* InAl2Rh3 in P4/mmm: PBEsol calculated E_g 0.00 eV